Computed values

Q: What does r2SCAN+rVV10 give for the reaction Si-N + HBr → Si-Br + H-N of one molecule with one Si-N bond in amorphous SiOCN with 11% H (modelled as Si40O40N18C10H14) (at one 1.73 Å bond picked as typical, with the attacked Si bonded to 3 O and 1 N, and the leaving N to 3 Si at angles of 115° and 122° to the bond, in the product) (remark: the glass is a bond-switching model)?
A: The Si–N distance for the scissile bond (attacked to departing atom) is 3.26 Å, the Si···Br separation of the attacked centre and the guest molecule's Br is 2.25 Å, the distance between the Br of the molecule and the transferred H is 4.36 Å and the N···H distance (leaving atom to transferred atom) is 1.02 Å.

Q: What does r2SCAN+rVV10 give for the reaction Si-N + HCl → Si-Cl + H-N of one molecule with one Si-N bond in Si4O5N2 with an amorphous structure (in the product, attacked Si[2O, 2N] on a representative 1.73 Å bond, leaving N[3Si] at 107° and 129° to the bond) (remark: a learned potential made the glass; the attacked bond doesn't fully break)?
A: The Si–N distance for the scissile bond (attacked to departing atom) is 1.89 Å, the Si···Cl separation of the attacked centre and the guest molecule's Cl is 2.26 Å, the distance between the Cl of the molecule and the transferred H is 2.33 Å and the N···H distance (leaving atom to transferred atom) is 1.05 Å.

Task: estimate the r2SCAN+rVV10 result for the reaction Si-N + H2 → Si-H + H-N of one molecule with one Si-N bond in Hf2Si2O5N2 with an amorphous structure (at one 1.71 Å bond picked for a low transition state, with the attacked Si bonded to 2 O and 2 N, and the leaving N to 1 Si and 3 Hf at angles of 84°, 123° and 134° to the bond, in the product) (remark: a learned potential made the glass; other bonds change too; the attacked bond doesn't fully break).
Answer: Si–N distance for the scissile bond (attacked to departing atom) 1.81 Å, distance between the attacked Si and the attacking H of the molecule 1.74 Å, interatomic distance between the reacting molecule's attacking H and the migrating H 3.12 Å and N···H distance (leaving atom to transferred atom) 1.04 Å